Calculated properties

1. Tl<sub>2</sub>Cu<sub>3</sub>CrF<sub>12</sub> [C2/m, monoclinic]: r2SCAN+U E<sub>hull</sub> 47 meV atom⁻¹, ρ 5.35 g/cc, SOC-corrected formation energy -2.121 eV per atom
2. NbV<sub>2</sub>Fe<sub>3</sub> [P4/mmm, tetragonal]: r2SCAN R(450 nm) 52 %, R(550 nm) 49 %, R(633 nm) 54 %, R(650 nm) 56 %
3. YNi<sub>4</sub>Al [Cmmm, orthorhombic]: r2SCAN absorption cross section per particle volume (C<sub>abs</sub>/V) for a small sphere immersed in water, 400 to 700 nm 21 μm²/μm³, absorption cross section per particle volume (C<sub>abs</sub>/V) for a small sphere immersed in water, 700 to 1350 nm 4.6 μm²/μm³
4. Cs<sub>2</sub>SrU<sub>2</sub>S<sub>7</sub> [I4/mmm, tetragonal]: r2SCAN+rVV10 shifted to the HSE06 gap index of refraction at 589 nm for light polarized perpendicular to the c-axis 2.95, c-axis refractive index at 589 nm 2.89
5. ScZrCSe [P63mc]: r2SCAN second-order elastic constant C<sub>11</sub> 272 GPa, second-order elastic constant C<sub>12</sub> 74.2 GPa, second-order elastic constant C<sub>13</sub> 73.8 GPa, second-order elastic constant C<sub>33</sub> 278 GPa, second-order elastic constant C<sub>44</sub> 107 GPa
6. Sc<sub>5</sub>ZnSn<sub>3</sub> [P6<sub>3</sub>/mcm, hexagonal]: r2SCAN Bader volume averaged over Sc sites 12.9 Å3, Bader volume averaged over Zn sites 22.1 Å3, Bader volume averaged over Sn sites 36.8 Å3
7. Rh<sub>3</sub>InGe<sub>2</sub> [P6<sub>3</sub>/mmc, hexagonal]: r2SCAN computed VBM–CBM gap 0.00 eV
8. Ru<sub>2</sub>ZrIn [Fm-3m, cubic]: r2SCAN In 5p electron count per atom (filled states) 2.1, E<sub>F</sub>-referenced center of mass of the occupied In 5p partial DOS -2.87 eV
9. ZrFeAl<sub>5</sub> [P4/mmm, tetragonal]: r2SCAN Re ε<sub>r</sub> at 633 nm wavelength 4.0, imaginary part of the dielectric constant at a wavelength of 633 nm 17
10. C<sub>14</sub>H<sub>16</sub>O<sub>3</sub> [P2<sub>1</sub>/m, monoclinic]: r2SCAN + spin-orbit coupling spin-orbit-induced spin splitting in the valence band 0.00 meV, valence-band spin-splitting constant 0.00 eV Å, conduction-band spin splitting 0.00 meV, conduction-band spin-splitting coefficient α 0.00 eV Å
11. CsRbPbCl4 [I4mm]: r2SCAN+rVV10 basal-plane hole effective mass 0.26 m_e
12. Rb<sub>2</sub>Cu<sub>2</sub>Cl<sub>5</sub> [Ima2, orthorhombic]: r2SCAN+rVV10 formation energy per atom -1.46 eV per atom
13. Cs<sub>2</sub>HoTmO<sub>4</sub> [P-3m1, trigonal]: r2SCAN CBM effective mass 0.47 m_e
14. Sc<sub>2</sub>CuGa<sub>8</sub> [P4/mmm, tetragonal]: r2SCAN bulk elastic modulus 85 GPa
15. CsPb<sub>2</sub>VBr<sub>8</sub> [P-1, triclinic]: r2SCAN+U+rVV10 CBM effective mass 30.00 m_e
16. Sc<sub>2</sub>Al [P6<sub>3</sub>/mmc, hexagonal]: r2SCAN bulk elastic modulus 74 GPa
17. BiV5O10 [P1]: r2SCAN+U effective electron mass at 3° to the a direction 8.6 m_e, electron effective mass at 17° from the b axis 23 m_e, electron effective mass along a direction 17° from the reciprocal axis c* 34 m_e
18. Au<sub>2</sub>BiTe [R-3m, rhombohedral]: r2SCAN+rVV10 volume 24.4 Å³/atom
19. Fr<sub>2</sub>RbIrF<sub>6</sub> [Fm-3m, cubic]: r2SCAN shifted to the HSE06 gap absorption threshold for vertical transitions at α = 10 μm⁻¹ 8.74 eV, direct absorption coefficient at 589 nm 0.00 per μm, photovoltaic efficiency limit of a 0.5 μm film from direct optical transitions 0.0 %
20. MgPdPt<sub>3</sub> [P2<sub>1</sub>/m, monoclinic]: r2SCAN formation energy per atom -0.43 eV per atom
21. CaPd6In5 [Cmmm]: r2SCAN ħω_p 5.94 eV, Fermi velocity v<sub>F</sub> (rms) 8.71 ×10⁵ m/s, λ × ρ<sub>0</sub> 12.4 ×10⁻¹⁶ Ω m², min. plasma freq. 5.60 eV, largest intraband plasma frequency 6.41 eV, product of bulk resistivity and mean free path (ρ<sub>0λ</sub>) along the optimal axis 11.0 ×10⁻¹⁶ Ω m²
22. dicalcium ferrite (Ca<sub>2</sub>Fe<sub>2</sub>O<sub>5</sub>) [Ima2, orthorhombic]: r2SCAN+U formation energy per atom -2.45 eV per atom [experiment: Ca2Fe2O5 (Pnma): formation enthalpy = -511.3 kcal/mol (298 K)]
23. La<sub>2</sub>CuTi<sub>3</sub>O<sub>10</sub> [I-4m2, tetragonal]: r2SCAN n-type DOS effective mass 4.7 m_e, N<sub>C</sub> (300 K) 2.6e+20 per cm³, energy separation to the next conduction band of the same spin 1.67 eV, hole effective mass m<sub>p</sub>* 2.5 m_e, valence-band density-of-states effective mass 4.2 m_e, effective valence band density of states (300 K) 2.1e+20 per cm³
24. Sc3MoC3 [Cmcm]: r2SCAN NN Mo–C separation 1.91 Å, NN Sc–C separation 2.28 Å